First-principles data

crystal, symmetry, functional, ε_2 at 3 eV excluding the intraband (Drude) term, ε_2 at 5 eV excluding the intraband (Drude) term
BaSrIrGe, R3m, r2SCAN+rVV10, 5.1, 3.7